1. amorphous InGaZnO4 with 6.9 OH per nm², surface O atom (bonded to H and Ga; accepting an H bond from O; 0.4 Å below the surface's top heavy atom): r2SCAN on r2SCAN+rVV10 geometries (remark: one small patch, and a learned potential made the glass; the surface is metastable, as it has a lower form) O Bader charge (ground state) -1.27 e, net Bader charge of the core-ionized oxygen atom, core-hole charge included -0.83 e
2. hydroxyl-covered monoclinic HfO₂(1̄11) with OH densities of 2.3 nm⁻² (terminal) and 2.3 nm⁻² (bridging), surface O atom (bonded to 2 H and Hf; donating an H bond to Cl; 0.4 Å above the adsorbate-free surface's top heavy atom) beside intact adsorbed TaCl5, surface coverage 0.76 nm⁻²: r2SCAN on r2SCAN+rVV10 geometries (remark: a bond of the surface opens) O Bader charge (ground state) -1.30 e, net Bader charge of the core-ionized oxygen atom, core-hole charge included -0.89 e
3. hafnon (HfO₄Si), O-site vacancy (VO), defect charge of 0: r2SCAN meta-GGA (remark: the vacancy's electrons may be shared out unevenly) ⟨q_Bader⟩ over 2 O atoms at 3.0 Å from the defect centre -1.48 e, net atomic charge from Bader analysis for one Si atom 3.3 Å from the center of the defect 3.19 e, ⟨q_Bader⟩ over 2 O atoms at 3.4 Å from the defect centre -1.48 e, net atomic charge from Bader analysis for one Si atom 3.9 Å from the center of the defect 3.18 e
4. α-quartz O₂Si, Hf on the Si site neighboring the F interstitial (Hf_Si–Fᵢ), defect charge of -1: r2SCAN meta-GGA net atomic charge from Bader analysis for one O atom 3.1 Å from the center of the defect -1.62 e, ⟨q_Bader⟩ over 2 O atoms at 3.2 Å from the defect centre -1.62 e, net atomic charge from Bader analysis for one Si atom 3.3 Å from the center of the defect 3.24 e, net atomic charge from Bader analysis for one O atom 3.4 Å from the center of the defect -1.61 e, net atomic charge from Bader analysis for one O atom 3.7 Å from the center of the defect -1.61 e, net atomic charge from Bader analysis for one Si atom 3.9 Å from the center of the defect 3.22 e
5. alpha-Al₂O₃, In on the Al site (InAl), defect charge of 0: r2SCAN meta-GGA ⟨q_Bader⟩ over 3 O atoms at 2.0 Å from the defect centre -1.56 e, ⟨q_Bader⟩ over 3 O atoms at 2.2 Å from the defect centre -1.60 e, net atomic charge from Bader analysis for one Al atom 2.8 Å from the center of the defect 2.51 e, ⟨q_Bader⟩ over 3 Al atoms at 2.9 Å from the defect centre 2.51 e, ⟨q_Bader⟩ over 3 O atoms at 3.2 Å from the defect centre -1.67 e, ⟨q_Bader⟩ over 2 Al atoms at 3.2 Å from the defect centre 2.51 e
6. H-covered Si(100)-p(2×1) with all dimers doubly occupied (one H per dimer Si), O atom (in ClMoO2; bonded to Mo; one of 2 alike) of the adsorbed product of the step Si-H* + MoO2Cl2 → Si-MoO2Cl* + HCl, surface coverage 0.85 nm⁻²: r2SCAN on r2SCAN+rVV10 geometries (remark: the product may have lower forms) O Bader charge (ground state) -0.82 e
7. ZrO₂(1̄11) (monoclinic, hydroxylated, bridging OH at 4.5 nm⁻²), surface O atom (bonded to Zr, and to Zr of the adsorbate; accepting an H bond from O; 0.4 Å above the adsorbate-free surface's top heavy atom) beside the adsorbed product of the step O-Zr(NEtMe)3* + H2O → O-Zr(NEtMe)2(OH)* + HNEtMe (earlier: Zr(NEtMe)4 binds at O-H and loses NEtMe as HNEtMe), surface coverage 0.75 nm⁻²: r2SCAN on r2SCAN+rVV10 geometries (remark: the product may have lower forms) O Bader charge (ground state) -1.24 e, net Bader charge of the core-ionized oxygen atom, core-hole charge included -0.77 e
8. pristine C54 TiSi₂(001), O atom (bonded to C; O-C 1.15 Å; one of 3 alike) of intact adsorbed W(CO)6, surface coverage 0.64 nm⁻²: r2SCAN on r2SCAN+rVV10 geometries (remark: the thin slab distorts; the surface is metastable, as it has a lower form; at best metastable, as a reacted form is lower; a charge-transfer final state, so the main line may lie higher) net Bader charge of the core-ionized oxygen atom, core-hole charge included -0.73 e, number of electrons gained by the adsorbate on core-hole formation from Bader analysis, which overestimates the charge transfer 0.74
9. OZn, oxygen divacancy (VO–VO), charge +2, atom: O with 4 Zn at 1.89 to 2.03 Å, 3.2 Å from the defect: r2SCAN meta-GGA (remark: the vacancy's electrons may be shared out unevenly) net Bader charge on O in the ground state -1.25 e, defect-induced change in the Bader charge on oxygen 0.02 e
10. 4H-SiC (P63mc), interstitial C next to interstitial O, 4H polytype, charge +2, on the C site with 4 Si at 1.88 to 1.90 Å, atom: O with 1 C at 1.47 Å and 2 Si at 1.67 to 1.73 Å, part of the defect: r2SCAN meta-GGA net Bader charge on O in the ground state -1.49 e
11. m-phase HfO₂(010) film between TiN(001) contacts, O atom (bonded to 3 Hf at 2.10 to 2.21 Å and 1 Ti at 2.23 Å; 2.1 Å into the monoclinic HfO2(010) from the electrode's outer plane) in a stack: r2SCAN meta-GGA (remark: one small model of the interface; the stack has a lower, rebuilt form) O Bader charge (ground state) -1.39 e, screening charge (electrons gained) on the core-hole atom in bands within roughly 1 eV of EF -0.01
12. hydroxylated anatase TiO2(001), with 4.7 terminal OH per nm², surface O atom (bonded to Ti, and to Ti of the adsorbate; 0.2 Å below the adsorbate-free surface's top heavy atom) beside the adsorbed product of the step O-H* + Ti(OiPr)4 → O-Ti(OiPr)3* + iPrOH, coverage 0.78 per nm²: r2SCAN on r2SCAN+rVV10 geometries (remark: the real surface's full reconstruction is left out; the product may have lower forms) O Bader charge (ground state) -1.08 e, net Bader charge of the core-ionized oxygen atom, core-hole charge included -0.69 e
13. gaseous triisopropoxoaluminium (Al(OiPr)3), O atom (bonded to C and Al; one of 3 alike), molecule in vacuo: r2SCAN on r2SCAN+rVV10 geometries O Bader charge (ground state) -1.40 e, net Bader charge of the core-ionized oxygen atom, core-hole charge included -0.78 e
14. bixbyite In2O3 (Ia-3), interstitial H, charge +1: r2SCAN meta-GGA ⟨q_Bader⟩ over 2 O atoms at 3.8 Å from the defect centre -1.28 e
15. quartz-type GeO₂, Ge-site vacancy (VGe), charge -2, atom: O with 2 Ge at 1.75 to 1.91 Å, part of the defect: r2SCAN meta-GGA net Bader charge on O in the ground state -1.23 e, defect-induced change in the Bader charge on oxygen 0.03 e
16. bare Pt(111), O atom (in MoO2; bonded to Mo; one of 2 alike) of the adsorbed product of the step MoO2Cl* → MoO2* + Cl* (earlier: MoO2Cl2 dissociates at its bond to Cl), coverage 0.94 per nm²: r2SCAN on r2SCAN+rVV10 geometries (remark: the program warned about the relaxation's electronic state; the product may have lower forms) O Bader charge (ground state) -0.80 e, net Bader charge of the core-ionized oxygen atom, core-hole charge included -0.58 e, number of electrons gained by the adsorbate on core-hole formation from Bader analysis, which overestimates the charge transfer 0.88
17. β-Ga₂O₃, O-site vacancy (VO), charge 0, on the O site with 3 Ga at 1.84 to 1.94 Å, atom: O with 3 Ga at 1.84 to 1.96 Å, 2.8 Å from the defect: r2SCAN meta-GGA (remark: the vacancy's electrons may be shared out unevenly) net Bader charge on O in the ground state -1.29 e, defect-induced change in the Bader charge on oxygen 0.01 e
18. clean Ru(0001), O atom (in C4O4W; bonded to C; one of 2 alike) of the adsorbed product of the step W(CO)5* → W(CO)4* + CO* (earlier: W(CO)6 dissociates at its bond to CO), surface coverage 0.99 nm⁻²: r2SCAN on r2SCAN+rVV10 geometries (remark: the product may have lower forms) O Bader charge (ground state) -1.11 e, initial-state O 1s CLS range over like atoms (max − min) 0.13 eV